DFT results

compound; symmetry; case; method; result
Ba3Ga2Si2; C2/m; Al substituting for Si, 1 in 10; HISS; electronic DOS in a window of about ±0.4 eV centered on the Fermi energy 0.311 states/eV per atom
orthorhombic La2TiRh4Si3; C222; substitutional germanium on the silicon site (5-fold site), 1 in 9; r²SCAN+SOC; electronic DOS in a window of about ±0.4 eV centered on the Fermi energy 0.649 states/eV per atom
rhombohedral Zr3CrSe6; R-3; -; r²SCAN+rVV10; "electronic DOS in a window of about ±0.4 eV centered on the Fermi energy 0.435 states/eV per atom; spin polarization near the Fermi level 7.34 %; largest single-site spin moment (m_max) 3.728 μB"
monoclinic NaBaBO3; C2/m; substitutional sulfur on the oxygen site (site 1 of 2), 1 in 24; optB86b-vdW; "calculated largest energy gap near the Fermi level 3.624 eV; calculated E_LUMO − E_HOMO 3.624 eV"
SmAu2Si2; I4/mmm; -; PBEsol; ΔEf -0.65 eV per atom
triclinic TaRu5Al4; P-1; neutral aluminum-on-ruthenium antisite defect (next to 6 Al, 6 Ru and 2 Ta), 30-atom cell, from the pure elements; r²SCAN; formation energy 0.55 eV
Zr2Co3Si4; Cmce; -; PET-OMat-S (machine-learned potential); ΔEf -0.81 eV per atom
Ga2Al2PAs3; Amm2; In substituting for Al (next to 2 As and 2 P), 1 in 8; PBEsol; "calculated largest energy gap near the Fermi level 1.083 eV; calculated E_LUMO − E_HOMO 1.083 eV"